First-principles data

formula  functional  ETS − EIS, with the adsorbed reactant as initial state [eV]
loss of a C atom from COH* to the Ru(0001) surface, leaving OH* + C*  RPBE//rev-vdW-DF2  1.24